{"formula": "rhombohedral Pt2Au2Mg3Ag", "sg": "R-3m", "xc": "r2SCAN", "energy of mixing from PtAuAg2 and PtAuMg2 in the R-3m structure [meV/atom]": -22.56}